First-principles data

Sr2ScVO6 [Fm-3m] | r2SCAN | ΔE(VB1–VB2): 0.00 eV
Tl2PbZrS4 [C2/c] | r2SCAN+rVV10 | C44: 35.4 GPa | C55: 34.5 GPa | C66: 22.0 GPa | C15: -8.1 GPa | C25: 10.4 GPa | C35: -9.0 GPa
SrAg(SeO3)2 [C2/c] | r2SCAN | b-axis hole effective mass: 29 mₑ
CsIn2CrF6 [Pnnm] | r2SCAN+U | heat of formation: -2.58 eV per atom
Ti3Ni4 [R-3] | r2SCAN | unscreened plasma frequency: 2.51 eV | √⟨v_F²⟩: 2.10 ×10⁵ m/s | λ × ρ0: 17.5 ×10⁻¹⁶ Ω m² | minimum plasma frequency: 2.26 eV | maximum Drude plasma frequency: 2.95 eV | electrical resistivity times electron mean free path (ρ·λ) for transport along the best axis: 13.3 ×10⁻¹⁶ Ω m²
V6MnGa [Amm2] | r2SCAN | occupation n_4p per Ga atom: 2.8 | Ga 4p-band center vs. EF (occupied states): -2.95 eV
Sc8BiSb5 [I-4] | r2SCAN | local magnetic moment on Bi: -0.05 Bohr magnetons
C24H24O2S6 [P-1] | HSE06 | theoretical band gap: 0.82 eV
Sc3CoAl5 [Amm2] | r2SCAN | Fermi-level DOS projected onto Sc 3d orbitals (per eV per Sc atom): 0.67 | Fermi-level DOS projected onto Co 3d orbitals (per eV per Co atom): 0.61 | Fermi-level DOS projected onto Al 3p orbitals (per eV per Al atom): 0.24
Ba2Au3SnGe4 [P-4m2] | r2SCAN | mean Bader effective charge QB of Ba: 1.30 e | mean Bader effective charge QB of Au: -0.85 e | mean Bader effective charge QB of Sn: 0.16 e | mean Bader effective charge QB of Ge: -0.05 e
Mn2Pd9Zn [P4/mmm] | r2SCAN | electric field gradient Vzz at Mn: -0.10 ×10²¹ V/m² | Mn quadrupolar asymmetry parameter ηQ: 0.00 | absolute value of eQV_zz/h at the manganese nucleus: 0.795 MHz | max. NQR freq. (Mn): 0.238 MHz | electric field gradient Vzz at Zn: 0.06 ×10²¹ V/m² | Zn quadrupolar asymmetry parameter ηQ: 0.00
Tl6TeO6 [R-3] | r2SCAN | ΔE(VB1–VB2): 0.00 eV
Cr5Mn4 [I4/mmm] | r2SCAN | occupation n_3d per Cr atom: 5.1 | Cr 3d-band center vs. EF (occupied states): -2.55 eV | occupation n_3d per Mn atom: 5.6 | Mn 3d-band center vs. EF (occupied states): -3.47 eV
Ni8Ir2Zn [C2/m] | r2SCAN + spin-orbit coupling | magnetocrystalline anisotropy K: 2.63 MJ/m³ | magnetocrystalline anisotropy energy: 0.21 meV per magnetic atom | μ₀H_a: 11 T | magnetic hardness parameter: 3.15 | theoretical (BH)_max: 66 kJ/m³ | net spin magnetization: 0.58 T
L12 ZrRh3 | r2SCAN | bare Drude plasma energy: 6.11 eV | first (lowest) plasmon energy: 10.02 eV | localised surface plasmon Q factor (−ε1/ε2) for 633 nm light: 0.49 | solar absorptance αs (opaque): 36 % | daylight transmission at 10 nm thickness: 26 % | mean interband ε″ (800–2500 nm): 42
CuNpO4 [P21/c] | r2SCAN | theoretical band gap: 1.03 eV